Within MACE-MPA-0 (machine-learned potential), MgCdSe2 (space group R3m) (remark: without LO-TO splitting) is found to have a highest optical phonon frequency at Γ of 266 cm⁻¹.